Simulation summary

Q: What does r2SCAN+rVV10 give for SmSeCl (Pmmn)?
A: The hole density of states mass is 1.5 m_e, the effective density of valence states at 300 K is 4.7e+19 per cm³ and the distance to the next valence band is 0.01 eV.

Q: What does r2SCAN+rVV10 give for TlCdCl2F (P21/m)?
A: The hole density of states mass is 6.3 m_e, the effective density of valence states at 300 K is 4e+20 per cm³ and the distance to the next valence band is 0.00 eV.

Q: What does r2SCAN+rVV10 give for MoO2F2 (Cmcm)?
A: The hole density of states mass is 5.3 m_e, the effective density of valence states at 300 K is 3e+20 per cm³ and the distance to the next valence band is 0.00 eV.

Q: What does r2SCAN+rVV10 give for InSe3 (P1)?
A: The hole density of states mass is 2.5 m_e, the effective density of valence states at 300 K is 9.9e+19 per cm³ and the distance to the next valence band is 0.42 eV.

Q: What does r2SCAN+U+rVV10 give for Mn4SiO4(TeO3)Cl2 (P21/m)?
A: The hole density of states mass is 16 m_e, the effective density of valence states at 300 K is 1.7e+21 per cm³ and the distance to the next valence band of its spin is 0.00 eV.

Task: estimate the r2SCAN+rVV10 result for Nd2MoTe3O12 (Pnma).
Answer: hole density of states mass 5.0 m_e, effective density of valence states at 300 K 2.8e+20 per cm³ and distance to the next valence band 0.00 eV

Q: What does r2SCAN+rVV10 give for YPSe3S (P-1)?
A: The hole density of states mass is 2.8 m_e, the effective density of valence states at 300 K is 1.2e+20 per cm³ and the distance to the next valence band is 0.05 eV.

Q: What does r2SCAN+rVV10 give for TlNbOBr4 (C2)?
A: The hole density of states mass is 0.87 m_e, the effective density of valence states at 300 K is 2e+19 per cm³ and the distance to the next valence band is 0.63 eV.

Task: estimate the r2SCAN+rVV10 result for Sb4Te3Se3 (Cm).
Answer: hole density of states mass 0.23 m_e, effective density of valence states at 300 K 2.9e+18 per cm³ and distance to the next valence band 0.76 eV

Task: estimate the r2SCAN+rVV10 result for C2HAgN4O2 (P21/c).
Answer: hole density of states mass 7.6 m_e, effective density of valence states at 300 K 5.2e+20 per cm³ and distance to the next valence band 0.00 eV

Q: What does r2SCAN+rVV10 give for Pt(IO3)4 (P-1)?
A: The hole density of states mass is 9.6 m_e, the effective density of valence states at 300 K is 7.4e+20 per cm³ and the distance to the next valence band is 0.03 eV.

Q: What does r2SCAN+rVV10 give for Ga2S3 (C2/m)?
A: The hole density of states mass is 2.4 m_e, the effective density of valence states at 300 K is 9.3e+19 per cm³ and the distance to the next valence band is 0.16 eV.

Task: estimate the r2SCAN+rVV10 result for PdSO4 (Cc).
Answer: hole density of states mass 26 m_e, effective density of valence states at 300 K 3.3e+21 per cm³ and distance to the next valence band 0.00 eV

Task: estimate the r2SCAN+rVV10 result for C12H14N2O6P2Zn (P-1).
Answer: hole density of states mass 4.2 m_e, effective density of valence states at 300 K 2.1e+20 per cm³ and distance to the next valence band 0.13 eV

Task: estimate the r2SCAN+rVV10 result for CrPSeS3 (C2/m).
Answer: hole density of states mass 2.7 m_e, effective density of valence states at 300 K 1.1e+20 per cm³ and distance to the next valence band of its spin 0.10 eV

Q: What does r2SCAN+U+rVV10 give for V6O5F19 (P1)?
A: The hole density of states mass is 7.6 m_e, the effective density of valence states at 300 K is 5.3e+20 per cm³ and the distance to the next valence band of its spin is 1.48 eV.